LDA on r2SCAN+rVV10 geometries gives a wurtzite-phase Al₀.₆₇Sc₀.₃₃N(0001) layer between two platinum (111) contacts held at the same potential (8 cation planes thick, ordered alloy with zigzag chains of the rarer cation, fcc Pt strained to fit the film, abrupt single-domain model, with 1/3 N removed for each outermost cation at its top interface, polarized away from the top interface) (remark: not checked against measurements; includes any change in the interface's reconstruction) an energy change from the stoichiometric interface (relative to N2 at 0 K, uncorrected) of 1.43 eV per N removed.